First-principles data

With r²SCAN, we obtain for Zr2CuAl3 (space group P63/mmc) a max. atomic moment of 0.44 μB, a magnetization of 0.16 T, an absolute spin polarisation at the Fermi level of 16 % and an energy change from FM to the most stable non-FM ordering of 11 meV per magnetic atom.

Calculations on MnCrO4H2 (space group #7) with r²SCAN+U yield a formation energy of -1.76 eV per atom.

Calculations on KSiO4H3 (space group #146) with r²SCAN+rVV10 yield a formation energy of -1.90 eV per atom.

With r²SCAN+U, we obtain for CuMnF4 (space group P2/c) an atomic volume of 12.0 Å³/atom.

Calculations on the sodium lanthanum vanadium oxide NaLaVO4 (space group #129) with a learned potential, which relaxed it where DFT didn't yield a volume after relaxation with a machine-learning potential only of 12.68 Å³/atom, a MLIP formation energy of the MLIP-relaxed structure of -2.944 eV per atom and an energy above hull after MLIP-only relaxation of 25 meV atom⁻¹.

Calculations on Ba2AuO2I (space group R-3m) with HSE06 yield an atomic volume of 28.8 Å³/atom.

With PBE, we obtain for Pu2PTe (space group #166) a max. atomic moment of 5.25 μB, a magnetization of 1.17 T, an absolute spin polarisation at the Fermi level of 96 % and an energy change from FM to the most stable non-FM ordering of 20 meV per magnetic atom.

With HSE06, we obtain for the potassium sodium oxide KNaO (space group #70) a formation energy of -1.03 eV per atom.